* InGa2AlP4 (Pm), +1.5% biaxial strain in the (010) plane: GFN1-xTB (tight binding) energy relative to the unstrained cell 4.329 meV/atom, mean in-plane stress, positive in tension 2.003 GPa
* KLaTi2O6 (I-42m), +1.6% biaxial strain in the (001) plane, other dimensions held: PBE energy relative to the unstrained cell 6.846 meV/atom, mean in-plane stress, positive in tension 5.808 GPa
* Sn2FeTaO6 (P4/mmm, no. 123): PBEsol net moment 0.3 μB per atom
* Ba2SrSn3O9 (Cmmm): MACE-MPA-0+D3(BJ) (machine-learned potential) volume 14 Å³ per atom